Task: estimate the HSE06 result for a (100) thin film of Zr₂Ge (about 10 Å thick, with Ti for the outermost Zr) (remark: doubtful).
Answer: work function φ 3.8 eV

Task: estimate the PBEsol result for WTiO₄ (010) in P2₁2₁2 (9.9 Å film).
Answer: ionization energy 5.0 eV

Task: estimate the PBEsol+DMFT result for Mn substituting for Li (site 1 of 3) in Li7TaO6 in R3 (1 in 14).
Answer: largest long-lived d-shell local moment in the paramagnetic state 4.838 Bohr magnetons and largest instantaneous d-shell magnetic moment 4.855 Bohr magnetons

When SrTiO3 (Pm-3m) is measured, the electron affinity is 3.9 eV.
Task: estimate the PBEsol+U result for strontium titanate (10-11) in R-3 (13.3 Å film).
Answer: conduction band minimum below the vacuum level 0.3 eV

Q: What does vdW-DF-cx give for the neutral Va_{Na} defect (6-fold site) in Na₁₆Ba₆N in Im-3m (46-atom cell)?
A: The electronic DOS in a window of about ±0.4 eV centered on the Fermi energy is 0.759 states/eV per atom.

Q: What does r2SCAN+SOC give for YAgS₂ (001) in P-42₁m (12.2 Å film)?
A: The E_surf is 0.6 J m⁻².

Task: estimate the r2SCAN+SOC result for the Sb_{Se} defect in BeCu₂SiSe₄ in I-42m (1 in 16).
Answer: calculated energy separation between the highest filled and lowest empty states 0.000 eV

Q: What does MS-PBEl give for Au₂CuAgIn₄Te₈ in Amm2?
A: The calculated band gap is 0.0 eV.

Task: estimate the PBEsol result for the neutral Nᵢ defect in Ca₃IrSn₃ in P-1 (28-atom cell).
Answer: electronic DOS in a window of about ±0.4 eV centered on the Fermi energy 0.453 states/eV per atom

Task: estimate the LDA result for Ti₃V₂N₄ (001) in C2/m (18.6 Å film) (remark: doubtful: it includes the strain energy of another functional's geometry).
Answer: E_surf 2.8 J m⁻²

Task: estimate the HSE06 result for the neutral As_{P} defect (site 6 of 6) in Ga₇P₆As in Cm (28-atom cell).
Answer: calculated maximum gap around the Fermi energy 2.143 eV and calculated energy separation between the highest filled and lowest empty states 2.143 eV

Task: estimate the PBEsol result for the (010) surface of CdHg2S3 in Cc (18.6 Å film).
Answer: E_surf 0.3 J m⁻²

Q: What does GAM give for Se substituting for Te (next to 4 Cd) in MgCd5S4Te2 in P3m1 (1 in 8) (remark: doubtful: it includes the strain energy of another functional's geometry)?
A: The substitutional energy is -0.5 eV.

Task: estimate the HISS result for the neutral Va_{W} defect in TaWSe₄ in Pmma (24-atom cell) (remark: doubtful: the cells may differ in a second way, such as a distortion that only some of them made, so their differences needn't come from the stated change).
Answer: electronic DOS in a window of about ±0.4 eV centered on the Fermi energy 0.212 states/eV per atom

Q: What does r2SCAN give for the Te_{P} defect (site 1 of 2) in calcium monophosphide in P-62m (1 in 18)?
A: The lattice constant a is 7.673 Å, the unit cell dimension c is 5.786 Å, the d_avg (doped site to nearest atom) is 2.746 Å and the volume change per atom is 2.027 %.

Task: estimate the r2SCAN result for TaRhCu₄ in F-43m.
Answer: ν (Hill average) 0.320, isotropic aggregate VP 5.315 km s⁻¹, vt (polycrystal) 2.732 km s⁻¹ and ΘD (elastic) 391.8 K

Q: What does TM give for the neutral B_{Se} defect (5-fold site) in Hf₃BSe₃ in P2₁/m (28-atom cell, from the pure elements) (remark: doubtful: it includes the strain energy of another functional's geometry)?
A: The ΔEf is 4.7 eV.

Task: estimate the r2SCAN+SOC result for Y₂ZrIr₃ (10-10) in P6₃/mmc (14.6 Å film) (remark: doubtful: it includes the strain energy of another functional's geometry).
Answer: E_surf 1.9 J m⁻²

Q: What does r2SCAN+rVV10 give for lead(II) oxide (100) in P2₁2₁2₁ (7.9 Å film)?
A: The E_surf is 0.5 J m⁻².

Task: estimate the rev-vdW-DF2 result for the Bi_{S} defect (next to 2 Sc and 1 Ta) in ScTaS₄ in P2/m (1 in 16).
Answer: electronic DOS in a window of about ±0.4 eV centered on the Fermi energy 0.315 states/eV per atom

Q: What does rMS-RPBEl give for double perovskite Ca₂CoTeO₆ (010) (11.2 Å film)?
A: The highest spin moment of any atom is 2.932 Bohr magnetons.

Q: What does BEEF-vdW give for the In_{Fe} defect in Rb₂FeSe₂O₆ in R-3m (1 in 4)?
A: The calculated maximum gap around the Fermi energy is 1.128 eV and the calculated energy separation between the highest filled and lowest empty states is 0.000 eV.

Q: What does LDA give for a neutral Ga vacancy (site 2 of 4) in Ga4Al2P5As in P3m1 (36-atom cell) (remark: doubtful: the moment doesn't fit the electron count, so bands are partly filled on this k-mesh)?
A: The total magnetic moment per cell is 0.891 Bohr magnetons and the highest spin moment of any atom is 0.194 Bohr magnetons.

Task: estimate the PET-OMat-S (machine-learned potential) result for Ti₄VMo in Amm2 (remark: doubtful: the cell and its end members may not have kept one structure).
Answer: enthalpy of mixing ΔH_mix from the Cmmm end members V₅Mo and Ti₅Mo 53.22 meV per atom